First-principles data

Within r2SCAN, As2Pt5 (C2/c) is found to have an electric field gradient Vzz at As of 4.74 ×10²¹ V/m², an arsenic electric field gradient (EFG) asymmetry parameter of 0.78, a size of the As NMR quadrupolar coupling CQ of 35.6 MHz and a highest-frequency As NQR line of 19.5 MHz.
Within r2SCAN, DyCu2Si2 (I4/mmm) is found to have an electric field gradient Vzz at Cu of -1.36 ×10²¹ V/m², a copper electric field gradient (EFG) asymmetry parameter of 0.00, a size of the Cu NMR quadrupolar coupling CQ of 7.22 MHz, a highest-frequency Cu NQR line of 3.61 MHz, an electric field gradient Vzz at Si of 1.14 ×10²¹ V/m² and a silicon electric field gradient (EFG) asymmetry parameter of 0.00.
Ag2AuAsS4 (I-4) was studied in r2SCAN, where its electric field gradient Vzz at As equals 0.39 ×10²¹ V/m², its arsenic electric field gradient (EFG) asymmetry parameter equals 0.00, its size of the As NMR quadrupolar coupling CQ equals 2.94 MHz, its highest-frequency As NQR line equals 1.47 MHz, its electric field gradient Vzz at S equals 19.1 ×10²¹ V/m² and its sulfur electric field gradient (EFG) asymmetry parameter equals 0.20.
Within r2SCAN+U, Cu2MgO8P2 (C2) is found to have an electric field gradient Vzz at Mg of -2.71 ×10²¹ V/m², a magnesium electric field gradient (EFG) asymmetry parameter of 0.23, a size of the Mg NMR quadrupolar coupling CQ of 13.0 MHz and a highest-frequency Mg NQR line of 3.87 MHz.
SrLaSn6 (R-3m) was studied in r2SCAN, where its electric field gradient Vzz at Sr equals 1.79 ×10²¹ V/m², its strontium electric field gradient (EFG) asymmetry parameter equals 0.00, its size of the Sr NMR quadrupolar coupling CQ equals 13.2 MHz, its highest-frequency Sr NQR line equals 2.20 MHz, its electric field gradient Vzz at La equals 0.79 ×10²¹ V/m² and its lanthanum electric field gradient (EFG) asymmetry parameter equals 0.00.
Within r2SCAN+rVV10, C4H8BrNO2 (P212121) is found to have an electric field gradient Vzz at N of 2.33 ×10²¹ V/m², a nitrogen electric field gradient (EFG) asymmetry parameter of 0.15, a size of the N NMR quadrupolar coupling CQ of 1.15 MHz, a highest-frequency N NQR line of 0.905 MHz, an electric field gradient Vzz at Br of -5.45 ×10²¹ V/m² and a bromine electric field gradient (EFG) asymmetry parameter of 0.81.
PSnZr2 (R3m) was studied in r2SCAN, where its electric field gradient Vzz at Sn equals -25.1 ×10²¹ V/m², its tin electric field gradient (EFG) asymmetry parameter equals 0.00, its electric field gradient Vzz at P equals 0.34 ×10²¹ V/m² and its phosphorus electric field gradient (EFG) asymmetry parameter equals 0.00.
Within r2SCAN, LiPd6Bi (P4/mmm) is found to have an electric field gradient Vzz at Li of -0.02 ×10²¹ V/m², an electric field gradient Vzz at Bi of 8.23 ×10²¹ V/m², a bismuth electric field gradient (EFG) asymmetry parameter of 0.00, a size of the Bi NMR quadrupolar coupling CQ of 84.0 MHz and a highest-frequency Bi NQR line of 14.0 MHz.
BaIn6Bi2 (P4/mmm) was studied in r2SCAN+rVV10, where its electric field gradient Vzz at Ba equals 5.27 ×10²¹ V/m², its barium electric field gradient (EFG) asymmetry parameter equals 0.00, its size of the Ba NMR quadrupolar coupling CQ equals 30.1 MHz, its highest-frequency Ba NQR line equals 15.0 MHz, its electric field gradient Vzz at Bi equals 55.3 ×10²¹ V/m² and its bismuth electric field gradient (EFG) asymmetry parameter equals 0.00.
Within r2SCAN+U, SrCrSn(PO4)3 (R-3) is found to have an electric field gradient Vzz at P of -2.06 ×10²¹ V/m² and a phosphorus electric field gradient (EFG) asymmetry parameter of 1.
BiO8Se2Tl (R-3) was studied in r2SCAN, where its electric field gradient Vzz at Tl equals 5.01 ×10²¹ V/m², its thallium electric field gradient (EFG) asymmetry parameter equals 0.00, its electric field gradient Vzz at Bi equals -3.19 ×10²¹ V/m², its bismuth electric field gradient (EFG) asymmetry parameter equals 0.00, its size of the Bi NMR quadrupolar coupling CQ equals 32.5 MHz and its highest-frequency Bi NQR line equals 5.42 MHz.
Within r2SCAN, ErNi2P2 (I4/mmm) is found to have an electric field gradient Vzz at Ni of 1.17 ×10²¹ V/m², a nickel electric field gradient (EFG) asymmetry parameter of 0.00, a size of the Ni NMR quadrupolar coupling CQ of 4.59 MHz, a highest-frequency Ni NQR line of 2.30 MHz, an electric field gradient Vzz at P of 6.05 ×10²¹ V/m² and a phosphorus electric field gradient (EFG) asymmetry parameter of 0.00.
Mg2RhZn (Cmcm) was studied in r2SCAN, where its electric field gradient Vzz at Zn equals -13.0 ×10²¹ V/m², its zinc electric field gradient (EFG) asymmetry parameter equals 0.11, its size of the Zn NMR quadrupolar coupling CQ equals 38.3 MHz and its highest-frequency Zn NQR line equals 11.5 MHz.
Within r2SCAN, ordered Na0.8Li0.2Cl (C2/m) is found to have an electric field gradient Vzz at Li of -0.018 ×10²¹ V/m², a lithium electric field gradient (EFG) asymmetry parameter of 0.53, a size of the Li NMR quadrupolar coupling CQ of 0.018 MHz and a highest-frequency Li NQR line of 0.009 MHz.
ordered Mg0.25Zn0.75O (Cm) was studied in r2SCAN, where its electric field gradient Vzz at Mg equals 0.43 ×10²¹ V/m², its magnesium electric field gradient (EFG) asymmetry parameter equals 0.56, its size of the Mg NMR quadrupolar coupling CQ equals 2.09 MHz and its highest-frequency Mg NQR line equals 0.595 MHz.
S (P3121) was studied in r2SCAN+rVV10, where its electric field gradient Vzz at S equals -26.4 ×10²¹ V/m², its sulfur electric field gradient (EFG) asymmetry parameter equals 0.53, its size of the S NMR quadrupolar coupling CQ equals 44.3 MHz and its highest-frequency S NQR line equals 23.2 MHz.
Within r2SCAN, ordered Sr0.5Ca0.5Ni5 (Pmmm) is found to have an electric field gradient Vzz at Sr of 4.87 ×10²¹ V/m², a strontium electric field gradient (EFG) asymmetry parameter of 0.06, a size of the Sr NMR quadrupolar coupling CQ of 35.9 MHz, a highest-frequency Sr NQR line of 5.99 MHz, an electric field gradient Vzz at Ca of 2.45 ×10²¹ V/m² and a calcium electric field gradient (EFG) asymmetry parameter of 0.01.
Within r2SCAN+rVV10, KInZrBr6 (P-31c) is found to have an electric field gradient Vzz at K of 0.62 ×10²¹ V/m², a potassium electric field gradient (EFG) asymmetry parameter of 0.00, a size of the K NMR quadrupolar coupling CQ of 0.899 MHz, a highest-frequency K NQR line of 0.449 MHz, an electric field gradient Vzz at In of 2.19 ×10²¹ V/m² and an indium electric field gradient (EFG) asymmetry parameter of 0.00.
Ni4RuV (Cmcm) was studied in r2SCAN, where its electric field gradient Vzz at V equals -0.62 ×10²¹ V/m², its vanadium electric field gradient (EFG) asymmetry parameter equals 0.30, its size of the V NMR quadrupolar coupling CQ equals 0.780 MHz, its highest-frequency V NQR line equals 0.166 MHz, its electric field gradient Vzz at Ru equals 3.82 ×10²¹ V/m² and its ruthenium electric field gradient (EFG) asymmetry parameter equals 0.19.
C18H6Br2N2O2 (P21/c) was studied in r2SCAN+rVV10, where its electric field gradient Vzz at O equals -17.8 ×10²¹ V/m², its oxygen electric field gradient (EFG) asymmetry parameter equals 0.35, its size of the O NMR quadrupolar coupling CQ equals 11.0 MHz, its highest-frequency O NQR line equals 3.23 MHz, its electric field gradient Vzz at N equals -10.1 ×10²¹ V/m² and its nitrogen electric field gradient (EFG) asymmetry parameter equals 0.39.
Within r2SCAN, AlHf3Pt12 (P4/mmm) is found to have an electric field gradient Vzz at Al of -0.05 ×10²¹ V/m², an aluminum electric field gradient (EFG) asymmetry parameter of 0.00, a size of the Al NMR quadrupolar coupling CQ of 0.161 MHz and a highest-frequency Al NQR line of 0.048 MHz.
Within r2SCAN, LuCuSb2 (P4/nmm) is found to have an electric field gradient Vzz at Lu of 0.97 ×10²¹ V/m², a lutetium electric field gradient (EFG) asymmetry parameter of 0.00, a size of the Lu NMR quadrupolar coupling CQ of 81.8 MHz, a highest-frequency Lu NQR line of 17.5 MHz, an electric field gradient Vzz at Cu of 0.15 ×10²¹ V/m² and a copper electric field gradient (EFG) asymmetry parameter of 0.00.
Bi3O7Rh (C2221) was studied in r2SCAN, where its electric field gradient Vzz at Rh equals 8.82 ×10²¹ V/m² and its rhodium electric field gradient (EFG) asymmetry parameter equals 0.64.
Within r2SCAN, Ni2PdSc3Sn3 (P-62m) is found to have an electric field gradient Vzz at Sn of -11.1 ×10²¹ V/m² and a tin electric field gradient (EFG) asymmetry parameter of 0.83.